[r2SCAN] glassy Ni0.64W0.36 (remark: a learned potential made the glass): dens. = 13.79 g/cm³, average coordination number Z = 12.3, mean nearest-neighbour bond distance = 2.601 Å, formation energy E_f = 0.154 eV per atom
[r2SCAN] Zr0.95Ti0.05O2 glass (remark: a learned potential made the glass): static dielectric constant ε_0 = 25.5
[r2SCAN+rVV10] Al0.31P0.25Si0.25B0.19O1.875 glass (remark: a learned potential made the glass): dens. = 2.329 g/cm³, tensile modulus = 61.3 GPa, mean coordination of the cations = 3.88, mean nearest-neighbour bond distance = 1.604 Å, formation energy E_f = -2.80 eV per atom
[r2SCAN] amorphous Zr37Al34Ta29 oxide (remark: a learned potential made the glass): static dielectric constant ε_0 = 16.7